Simulation summary

| crystal | method | shortest nearest-neighbour distance across the interface [Å] | interfacial dipole shift [eV] |
|---|---|---|---|
| R-3m PdCoO2(0001) on P-3m1 BaMg2Bi2(0001) | r2SCAN+rVV10 | 2.54 | 1.27 |